Calculated properties

| formula | symmetry | system | experimental value | theory | remark | result |
|---|---|---|---|---|---|---|
| In₃Ni₂ | P3̄m1 | under an applied pressure of 3 GPa | - | DFT (PBEsol) | - | D(E) averaged from about 0.2 eV below to about 0.2 eV above EF 0.317 states/eV per atom; direction-averaged Drude plasma frequency 5.273 eV; bare in-plane plasma frequency ωp,ab 5.643 eV; Drude ħω_p (c-axis component) 4.442 eV; ⟨ρλ⟩ (orientational average) 13.78 10⁻¹⁶ Ω m²; in-plane ρ0 × λ (⊥ c) 12.28 10⁻¹⁶ Ω m² |
| SnAuLi₂ | F4̄3m | biaxial ε∥ = +1.2%, (111) plane | - | revTPSS | - | D(E) averaged from about 0.2 eV below to about 0.2 eV above EF 0.255 states/eV per atom; average Fermi velocity 10.50 10⁵ m/s |
| CrAuTe₂ | P3̄m1 | - | - | r2SCAN+rVV10 | - | D(E) averaged from about 0.2 eV below to about 0.2 eV above EF 0.349 states/eV per atom; average Fermi velocity 5.385 10⁵ m/s; spin polarisation in the vicinity of the Fermi level 35.17 %; maximum site-projected spin moment 3.580 μB |
| AlTa₆Sb | Pm3̄ | - | - | WC | - | D(E) averaged from about 0.2 eV below to about 0.2 eV above EF 1.180 states/eV per atom |
| Al₇Ni | P6̄m2 | - | - | DFT (PBE) | - | D(E) averaged from about 0.2 eV below to about 0.2 eV above EF 0.394 states/eV per atom |
| AgMo | Cmmm | under uniaxial strain of +2.4% in the [100] direction, other dimensions fixed | - | DFT (r2SCAN) | - | D(E) averaged from about 0.2 eV below to about 0.2 eV above EF 0.670 states/eV per atom; average Fermi velocity 5.947 10⁵ m/s |
| NbTaSiGe | Pmm2 | under an applied pressure of 3 GPa | - | DFT (PBEsol) | - | D(E) averaged from about 0.2 eV below to about 0.2 eV above EF 0.367 states/eV per atom |
| NiIr₅Ti₄ | P4/mmm | - | - | RPBE | doubtful | D(E) averaged from about 0.2 eV below to about 0.2 eV above EF 0.904 states/eV per atom; maximum site-projected spin moment 0.139 μB |
| SnSi₃C₂Ge₂ | R3m | - | - | r2SCAN+rVV10 | - | D(E) averaged from about 0.2 eV below to about 0.2 eV above EF 0.218 states/eV per atom |
| Sn₂CGe | R3m | under uniaxial strain of -1% in the [11̄00] direction | - | DFT (PBEsol) | - | D(E) averaged from about 0.2 eV below to about 0.2 eV above EF 0.202 states/eV per atom; average Fermi velocity 4.460 10⁵ m/s; E_strain 0.686 meV/atom; uniaxial stress σ (positive in tension) -0.893 GPa |
| CaF2-type cobalt disilicide | - | biaxial ε∥ = -1.5%, (111) plane | - | DFT-LDA | - | D(E) averaged from about 0.2 eV below to about 0.2 eV above EF 0.328 states/eV per atom; average Fermi velocity 7.684 10⁵ m/s; E_strain 6.770 meV/atom; average in-plane stress (tensile positive) -5.724 GPa |
| Nb₄TaN₅ | R3̄m | under an applied pressure of 8 GPa | - | DFT (PBE) | - | D(E) averaged from about 0.2 eV below to about 0.2 eV above EF 0.436 states/eV per atom |
| CuNaAs | P6₃/mmc | in the unit cell of NaAgAs | - | WC | doubtful | D(E) averaged from about 0.2 eV below to about 0.2 eV above EF 0.466 states/eV per atom |
| NaSr2NbS6 | Fm-3m | - | - | DFT-LDA | - | D(E) averaged from about 0.2 eV below to about 0.2 eV above EF 0.784 states/eV per atom |
| FePd | C2/m | - | FePd (CuAu type, P4/mmm): ordered moment = 2.9 μB (for Fe, ordered state) | DFT (PBEsol) | - | D(E) averaged from about 0.2 eV below to about 0.2 eV above EF 0.662 states/eV per atom; average Fermi velocity 3.777 10⁵ m/s; spin polarisation in the vicinity of the Fermi level -59.44 %; maximum site-projected spin moment 2.864 μB |
| AlCrW₂N₂ | P4mm | biaxial ε∥ = -0.5%, (001) plane | - | DFT (r2SCAN) | - | D(E) averaged from about 0.2 eV below to about 0.2 eV above EF 0.551 states/eV per atom |
| GeMo3C3Sn | P3m1 | - | - | DFT (r2SCAN) | - | D(E) averaged from about 0.2 eV below to about 0.2 eV above EF 0.495 states/eV per atom |
| CrMn2Sn | Fm-3m | on the lattice of WMn2Sn | - | revPBE | doubtful: the cells may be in different spin or electronic states, so their differences needn't come from the stated change | D(E) averaged from about 0.2 eV below to about 0.2 eV above EF 1.798 states/eV per atom; average Fermi velocity 1.720 10⁵ m/s; spin polarisation in the vicinity of the Fermi level -35.50 %; maximum site-projected spin moment 2.690 μB |
| FeRuBi₂O₆ | R3 | biaxial ε∥ = +2.4%, (0001) plane | - | DFT (r2SCAN) | not the ground state | D(E) averaged from about 0.2 eV below to about 0.2 eV above EF 0.636 states/eV per atom; spin polarisation in the vicinity of the Fermi level 0.10 %; maximum site-projected spin moment 3.740 μB |
| CuCd | Fd-3m | - | - | DFT (PBE) | - | D(E) averaged from about 0.2 eV below to about 0.2 eV above EF 0.260 states/eV per atom; average Fermi velocity 13.75 10⁵ m/s |
| Pd₅La | P6/mmm | biaxial ε∥ = +3%, (0001) plane | - | DFT (PBEsol) | - | D(E) averaged from about 0.2 eV below to about 0.2 eV above EF 0.847 states/eV per atom |
| iron selenide | - | 2D sheet | - | DFT (PBE) | doubtful | D(E) averaged from about 0.2 eV below to about 0.2 eV above EF 0.695 states/eV per atom |
| eta2-CuAl | C2/m | biaxial ε∥ = -1.2%, (001) plane | - | rev-vdW-DF2 | - | D(E) averaged from about 0.2 eV below to about 0.2 eV above EF 0.194 states/eV per atom |
| B2 MgAu | - | - | - | DFT (PBE) | - | D(E) averaged from about 0.2 eV below to about 0.2 eV above EF 0.289 states/eV per atom; average Fermi velocity 13.37 10⁵ m/s |